Simulation summary

crystal, functional, remark, static dielectric constant ε0
melt-quenched amorphous GeAsTeSe (atomic ratio Ge:As:Te:Se = 14:15:20:51), r²SCAN, a learned potential made the glass, 11.303
"melt-quenched amorphous Hf–Si–Ge–O (25 at.% Hf, 4.3 at.% Si, 4 at.% Ge and 66.7 at.% O)", r²SCAN, a learned potential made the glass, 13.641